{"compound": "C on O's site with added F near the interface of amorphous HfO2 on amorphous In2O3", "system": "6.4 Å into the amorphous In2O3 from interface 1", "method": "HISS", "remark": "one site in one model; one charge is only metastable; includes a wider rearrangement of the stack; an unsure charge correction; its depth differs with its charge; the same calculation in HSE06 missed its lab check", "Et − Ev (+5/+3), a-In₂O₃ [eV]": 4.81}